Computed values

- RP Sr<sub>3</sub>Zr<sub>2</sub>O<sub>7</sub>, at equilibrium lattice parameters: r2SCAN+rVV10 (remark: not checked against measurements) energy relative to 2 perovskite SrZrO3 + 1 rock-salt SrO 129.3 meV per formula unit